[r2SCAN+rVV10] CaPdCl4 (No. 113): volumetric mass density = 3.13 g/cm^3, cohesive energy E_c = 3.66 eV atom⁻¹
[r2SCAN+rVV10] KNaAu2O4 (No. 10): volumetric mass density = 7.40 g/cm^3, E_compound − E_competing phases = 28 meV/atom, cohesive energy E_c = 3.54 eV atom⁻¹
[r2SCAN meta-GGA] RbCu3V4O12 (Im-3): volumetric mass density = 5.71 g/cm^3, cohesive energy E_c = 5.20 eV atom⁻¹, D(E_F) = 0.25 per eV per atom
[DFT (PBE)] Cs3Au3Bi2 (No. 166): volumetric mass density = 7.21 g/cm^3, E_compound − E_competing phases = -49 meV/atom, cohesive energy E_c = 2.44 eV atom⁻¹
[r2SCAN+U] PbCo2(HPO3)3 (No. 160): volumetric mass density = 4.50 g/cm^3, E_compound − E_competing phases = 11 meV/atom
[r2SCAN+rVV10] Cs2ZnSi2P4 (No. 21): volumetric mass density = 3.91 g/cm^3, E_compound − E_competing phases = 180 meV/atom, cohesive energy E_c = 3.36 eV atom⁻¹
[r2SCAN meta-GGA] Ti7Ga5 (No. 123): volumetric mass density = 6.02 g/cm^3, E_compound − E_competing phases = 51 meV/atom, cohesive energy E_c = 4.38 eV atom⁻¹, D(E_F) = 0.78 per eV per atom
[r2SCAN meta-GGA] AlAcO3 (No. 221): volumetric mass density = 8.70 g/cm^3, E_compound − E_competing phases = -112 meV/atom, cohesive energy E_c = 6.72 eV atom⁻¹
[r2SCAN+rVV10] CuAsSe (No. 62): volumetric mass density = 5.70 g/cm^3, E_compound − E_competing phases = -29 meV/atom, cohesive energy E_c = 3.46 eV atom⁻¹; vs experiment: CuAsSe (Pbcn): density = 5.5 g/cm³ (single crystal, measured density)
[r2SCAN+rVV10] DySBr (No. 59): volumetric mass density = 5.26 g/cm^3, E_compound − E_competing phases = -2 meV/atom; vs experiment: density = 5.24 g/cm³ (FeOCl type, X-ray density)
[r2SCAN meta-GGA] CaIn2SnSb4 (I-4): volumetric mass density = 4.83 g/cm^3, E_compound − E_competing phases = 130 meV/atom
[r2SCAN meta-GGA] ordered Cs0.5Li0.5F (No. 62): volumetric mass density = 4.13 g/cm^3, E_compound − E_competing phases = 36 meV/atom, cohesive energy E_c = 3.99 eV atom⁻¹